Simulation summary

Compound, System, Method, Remark, ⁹¹Zr anisotropic hyperfine coupling constant b (A∥ = a + 2b) [MHz]
m-zirconia, "substitutional nitrogen on the oxygen site complexed with substitutional carbon on the oxygen site (NO–CO), charge 0, spin 1/2, on the O site with 4 Zr at a mean 2.21 Å and the O site with 3 Zr at a mean 2.09 Å, about C1 symmetry, nucleus: Zr with 6 O at 2.07 to 2.31 Å and 1 C at 2.41 Å, 3.69 Å from the atom with the most spin", HSE, this charge is never the stable one; the isotropic part lacks core polarization, -5.96